Calculated properties

polar orthorhombic Hf₀.₂₅Zr₀.₇₅O₂ (space group 29) with cation-site Al at 6.25% and compensating O vacancies on 1.56% of the O sublattice, fully relaxed, one Zr₂₃Hf₇Al₂O₆₃ SQS, uniform switching through the tetragonal P4_2/nmc structure
functional: r2SCAN+rVV10
remark: not checked against measurements
ferroelectric switching barrier: 38.6 meV per formula unit
energy difference between the reversed and initial states at fixed dopant positions: 37.8 meV per formula unit
ferroelectric polarization P_s along c, half of the total reversal 2P_s: 39.3 μC/cm²

polar orthorhombic (Pca21) Hf₀.₅Zr₀.₅O₂ with Ce on 12.5% of the cation sites, (001) film, 0% biaxial strain, one Hf₁₄Zr₁₄Ce₄O₆₄ SQS, lowest-barrier unconstrained switching path found, 32 f.u.
functional: HSE06 on r2SCAN+rVV10 geometries
remark: not checked against measurements
ferroelectric switching barrier: 38.7 meV per formula unit

wurtzite Al0.67Sc0.33N with Zn on 4.17% of the cation sites and Hf on 4.17% of the cation sites, stress-free, one quasi-random Al28Sc16Hf2Zn2N48 cell, lowest unconstrained path found for polarization reversal in 48 formula units
functional: r²SCAN
remark: not checked against measurements
ferroelectric switching barrier: 64.3 meV per formula unit

polar orthorhombic (Pca21) Hf0.5Zr0.5O2 with La on 3.12% of the cation sites and F on 1.56% of the anion sites, stress-free, one quasi-random Zr16Hf15LaO63F cell, uniform polarization reversal with oxygen crossing the cation planes, through Pbcm
functional: r²SCAN
remark: not checked against measurements
ferroelectric switching barrier: 154.3 meV per formula unit
energy difference between the reversed and initial states at fixed dopant positions: 0.6 meV per formula unit
ferroelectric polarization P_s along c, half of the total reversal 2P_s: 67.8 μC/cm²

polar orthorhombic Hf₀.₅Zr₀.₅O₂ whose cation sites are 6.25% Al and 3.12% Ti, with 1.56% of the O sites vacant to compensate, zero stress, single Zr₁₅Hf₁₄Al₂TiO₆₃ SQS, homogeneous polarization switching via Pbcm, O ions crossing the cation planes
functional: r²SCAN
remark: not checked against measurements
ferroelectric switching barrier: 153.7 meV per formula unit
energy difference between the reversed and initial states at fixed dopant positions: 10.1 meV per formula unit
ferroelectric polarization P_s along c, half of the total reversal 2P_s: 76.8 μC/cm²

polar orthorhombic HfO₂ (space group 29) with cation-site Er at 6.25% and compensating O vacancies on 1.56% of the O sublattice, (111) film, +2% biaxial strain, Hf₃₀Er₂O₆₃ SQS cell, homogeneous polarization switching with polar and spacer layers interchanged
functional: HSE06 on r2SCAN+rVV10 geometries
remark: not checked against measurements; may be too low, as this method's own top may lie elsewhere; another path to the same state is lower
ferroelectric switching barrier: 41.1 meV per formula unit

wurtzite Al₀.₇₅Sc₀.₂₅N doped with Si (6.25% of cation sites), charge-compensated by cation vacancies (2.08% of cation sites), film orientation (0001), biaxial strain +3%, one Al₃₂Sc₁₂Si₃N₄₈ SQS, switching path: uniform, via layered hexagonal
functional: r2SCAN+rVV10
remark: not checked against measurements
ferroelectric switching barrier: 121.0 meV per formula unit
energy difference between the reversed and initial states at fixed dopant positions: 1.4 meV per formula unit
ferroelectric polarization P_s along c, half of the total reversal 2P_s: 98.3 μC/cm²

calcium-doped wurtzite ZnO (8.33% of cation sites), film orientation (0001), biaxial strain -2%, one Zn₄₄Ca₄O₄₈ SQS, switching path: uniform, via layered hexagonal
functional: HSE06 on r2SCAN+rVV10 geometries
remark: not checked against measurements
ferroelectric switching barrier: 334.4 meV per formula unit

polar Pca2₁ phase of ZrO₂ with 6.25 cat.% Mg and 12.5 cat.% Ta, fully relaxed, one Zr₂₆Ta₄Mg₂O₆₄ SQS, uniform switching through the tetragonal P4_2/nmc structure
functional: GGA-PBEsol
remark: not checked against measurements
ferroelectric switching barrier: 38.5 meV per formula unit
energy difference between the reversed and initial states at fixed dopant positions: -6.0 meV per formula unit
ferroelectric polarization P_s along c, half of the total reversal 2P_s: 52.8 μC/cm²

polar orthorhombic HfO₂ (space group 29) with cation-site Y at 6.25% and compensating O vacancies on 1.56% of the O sublattice, uniform switching through the tetragonal structure, (111) film, ε_biax = -3%, one quasirandom Hf₃₀Y₂O₆₃ cell
functional: r²SCAN
remark: not checked against measurements
ferroelectric switching barrier: 39.0 meV per formula unit
energy difference between the reversed and initial states at fixed dopant positions: 20.9 meV per formula unit
ferroelectric polarization P_s along c, half of the total reversal 2P_s: 51.0 μC/cm²

wurtzite ZnO with Co on 4.17% of the cation sites, stress-free, one quasi-random Zn46Co2O48 cell, uniform polarization reversal through the layered hexagonal structure
functional: DFT-LDA
remark: not checked against measurements; a structure has almost no gap, so the k-mesh may be too coarse
ferroelectric switching barrier: 123.2 meV per formula unit
energy difference between the reversed and initial states at fixed dopant positions: 0.0 meV per formula unit

polar orthorhombic (Pca21) ZrO2 with Sn on 6.25% of the cation sites, (001) film at -2% biaxial strain, one quasi-random Zr30Sn2O64 cell, uniform polarization reversal with oxygen crossing the cation planes, through Pbcm
functional: r²SCAN
remark: not checked against measurements
ferroelectric switching barrier: 130.4 meV per formula unit
energy difference between the reversed and initial states at fixed dopant positions: 0.2 meV per formula unit
ferroelectric polarization P_s along c, half of the total reversal 2P_s: 66.9 μC/cm²

wurtzite GaN alloyed with Ca and Si at 8.33% and 8.33% of the cation sites, respectively, film orientation (0001), biaxial strain -2%, one Ga₄₀Ca₄Si₄N₄₈ SQS, switching path: uniform, via layered hexagonal
functional: r2SCAN+rVV10
remark: not checked against measurements
ferroelectric switching barrier: 633.1 meV per formula unit
energy difference between the reversed and initial states at fixed dopant positions: -0.6 meV per formula unit
ferroelectric polarization P_s along c, half of the total reversal 2P_s: 140.7 μC/cm²

wurtzite AlN alloyed with Zn and Hf at 16.7% and 16.7% of the cation sites, respectively, (0001) film, 0% biaxial strain, one Al₃₂Zn₈Hf₈N₄₈ SQS, lowest-barrier unconstrained switching path found, 48 f.u.
functional: r²SCAN
remark: not checked against measurements
ferroelectric switching barrier: 71.4 meV per formula unit

polar orthorhombic (Pca21) Hf₀.₇₅Zr₀.₂₅O₂ with Ge on 6.25% of the cation sites, fully relaxed, one Hf₂₃Zr₇Ge₂O₆₄ SQS, uniform switching through the tetragonal P4_2/nmc structure
functional: HSE06 on r2SCAN+rVV10 geometries
remark: not checked against measurements
ferroelectric switching barrier: 32.2 meV per formula unit

polar Pca2₁ phase of Hf₀.₅Zr₀.₅O₂ with 3.12 cat.% Ca and 6.25 cat.% Ta, zero external stress, single Zr₁₅Hf₁₄Ta₂CaO₆₄ SQS cell, lowest-lying free (unconstrained) switching path found, 32-f.u. cell
functional: r2SCAN+rVV10
remark: not checked against measurements
ferroelectric switching barrier: 51.1 meV per formula unit

polar orthorhombic (Pca21) HfO₂ with Ce on 12.5% of the cation sites, uniform switching through the tetragonal structure, (111) film, ε_biax = -2%, one quasirandom Hf₂₈Ce₄O₆₄ cell
functional: r²SCAN
remark: not checked against measurements; the tetragonal structure is distorted
ferroelectric switching barrier: 49.1 meV per formula unit
energy difference between the reversed and initial states at fixed dopant positions: 11.5 meV per formula unit
ferroelectric polarization P_s along c, half of the total reversal 2P_s: 50.2 μC/cm²

cation-substituted wurtzite AlN with 12.5 Mg and 12.5 Zr atoms per 100 cation sites and all dopants in every other cation layer perpendicular to the c axis, stress: 0, cell: Al₃₆Mg₆Zr₆N₄₈, polarization reversal path: lowest found without constraints, formula units switched: 48
functional: GGA-PBEsol
remark: not checked against measurements
ferroelectric switching barrier: 70.5 meV per formula unit

polar orthorhombic ZrO₂ (space group 29) with cation-site Sr at 6.25% and compensating O vacancies on 3.12% of the O sublattice, biaxially strained (-2%) (111) film, single Zr₃₀Sr₂O₆₂ SQS, coherent polarization reversal, O-crossing path through Pbcm (cation planes traversed)
functional: GGA-PBEsol
remark: not checked against measurements
ferroelectric switching barrier: 111.3 meV per formula unit
energy difference between the reversed and initial states at fixed dopant positions: 2.4 meV per formula unit
ferroelectric polarization P_s along c, half of the total reversal 2P_s: 63.4 μC/cm²

polar orthorhombic (Pca21) ZrO₂ with Ce on 6.25% of the cation sites, biaxially strained (+1%) (111) film, single Zr₃₀Ce₂O₆₄ SQS, coherent polarization reversal, O-crossing path through Pbcm (cation planes traversed)
functional: r²SCAN
remark: not checked against measurements
ferroelectric switching barrier: 150.9 meV per formula unit
energy difference between the reversed and initial states at fixed dopant positions: -2.8 meV per formula unit
ferroelectric polarization P_s along c, half of the total reversal 2P_s: 71.5 μC/cm²

cobalt-doped wurtzite ZnO (16.7% of cation sites), zero external stress, single Zn₄₀Co₈O₄₈ SQS cell, lowest-lying free (unconstrained) switching path found, 48-f.u. cell
functional: DFT-LDA
remark: not checked against measurements; a structure has almost no gap, so the k-mesh may be too coarse
ferroelectric switching barrier: 66.3 meV per formula unit

polar orthorhombic (Pca21) ZrO2 with Ba on 3.12% of the cation sites and W on 3.12% of the cation sites, stress-free, one quasi-random Zr30BaWO64 cell, uniform polarization reversal with the polar and spacer layers swapping roles
functional: HSE06 on r2SCAN+rVV10 geometries
remark: not checked against measurements
ferroelectric switching barrier: 26.8 meV per formula unit

wurtzite-type Al₀.₆₇Sc₀.₃₃N doped with zinc on 8.33% of the cation sites and oxygen on 8.33% of the anion sites, zero external stress, single Al₂₈Sc₁₆Zn₄N₄₄O₄ SQS cell, lowest-lying free (unconstrained) switching path found, 48-f.u. cell
functional: r²SCAN
remark: not checked against measurements
ferroelectric switching barrier: 60.1 meV per formula unit

wurtzite GaN alloyed with Sr and Hf at 12.5% and 12.5% of the cation sites, respectively, fully relaxed, one Ga₃₆Sr₆Hf₆N₄₈ SQS, uniform switching through the layered hexagonal (P6_3/mmc) structure
functional: r²SCAN
remark: not checked against measurements
ferroelectric switching barrier: 335.1 meV per formula unit
energy difference between the reversed and initial states at fixed dopant positions: -4.6 meV per formula unit
ferroelectric polarization P_s along c, half of the total reversal 2P_s: 117.9 μC/cm²

beryllium-doped wurtzite ZnO (25% of cation sites), (0001) film, -1% biaxial strain, one Zn₃₆Be₁₂O₄₈ SQS, lowest-barrier unconstrained switching path found, 48 f.u.
functional: GGA-PBEsol
remark: not checked against measurements
ferroelectric switching barrier: 47.6 meV per formula unit

wurtzite AlN alloyed with Zn and Ti at 16.7% and 16.7% of the cation sites, respectively, film orientation (0001), biaxial strain +3%, one Al₃₂Zn₈Ti₈N₄₈ SQS, switching path: uniform, via layered hexagonal
functional: GGA-PBEsol
remark: not checked against measurements
ferroelectric switching barrier: 115.0 meV per formula unit
energy difference between the reversed and initial states at fixed dopant positions: -2.5 meV per formula unit
ferroelectric polarization P_s along c, half of the total reversal 2P_s: 111.1 μC/cm²

wurtzite AlN alloyed with Li and V at 8.33% and 8.33% of the cation sites, respectively, zero external stress, single Al₄₀Li₄V₄N₄₈ SQS cell, lowest-lying free (unconstrained) switching path found, 48-f.u. cell
functional: r2SCAN+rVV10
remark: not checked against measurements; a structure has almost no gap, so the k-mesh may be too coarse; a structure wasn't relaxed in its final electronic state; an electronic state is unsure
ferroelectric switching barrier: 66.1 meV per formula unit

nitrogen-doped polar orthorhombic ZrO₂ (space group Pca2_1), N on 3.12% of anion sites, compensating V_O on 1.56% of O sites, (001) film, 0% biaxial strain, Zr₃₂O₆₁N₂ supercell, uniform polarization reversal via the tetragonal phase
functional: GGA-PBEsol
remark: not checked against measurements
ferroelectric switching barrier: 34.5 meV per formula unit
energy difference between the reversed and initial states at fixed dopant positions: 11.2 meV per formula unit
ferroelectric polarization P_s along c, half of the total reversal 2P_s: 49.9 μC/cm²

polar Pca2₁ phase of ZrO₂ with 6.25 cat.% Ge and 6.25 cat.% Ti, zero stress, single Zr₂₈Ge₂Ti₂O₆₄ SQS, homogeneous polarization switching via Pbcm, O ions crossing the cation planes
functional: r2SCAN+rVV10
remark: not checked against measurements; the polar phase is strongly distorted
ferroelectric switching barrier: 131.6 meV per formula unit
energy difference between the reversed and initial states at fixed dopant positions: 0.5 meV per formula unit
ferroelectric polarization P_s along c, half of the total reversal 2P_s: 87.4 μC/cm²

polar Pca2₁ phase of HfO₂ with 6.25 cat.% La and 6.25 cat.% Nb, uniform switching through the tetragonal structure, (001) film, ε_biax = 0%, one quasirandom Hf₂₈La₂Nb₂O₆₄ cell
functional: r2SCAN+rVV10
remark: not checked against measurements
ferroelectric switching barrier: 56.0 meV per formula unit
energy difference between the reversed and initial states at fixed dopant positions: -5.8 meV per formula unit
ferroelectric polarization P_s along c, half of the total reversal 2P_s: 51.8 μC/cm²

polar orthorhombic (Pca21) HfO2 with Al on 6.25% of the cation sites and Ta on 6.25% of the cation sites, (001) film at -2% biaxial strain, one quasi-random Hf28Al2Ta2O64 cell, uniform polarization reversal through the tetragonal structure
functional: r²SCAN
remark: not checked against measurements
ferroelectric switching barrier: 71.4 meV per formula unit
energy difference between the reversed and initial states at fixed dopant positions: 2.0 meV per formula unit
ferroelectric polarization P_s along c, half of the total reversal 2P_s: 54.8 μC/cm²

polar orthorhombic (Pca21) ZrO2 with Al on 6.25% of the cation sites and Ta on 6.25% of the cation sites, (001) film at 0% biaxial strain, one quasi-random Zr28Al2Ta2O64 cell, uniform polarization reversal through the tetragonal structure
functional: r2SCAN+rVV10
remark: not checked against measurements
ferroelectric switching barrier: 28.5 meV per formula unit
energy difference between the reversed and initial states at fixed dopant positions: 2.8 meV per formula unit
ferroelectric polarization P_s along c, half of the total reversal 2P_s: 47.1 μC/cm²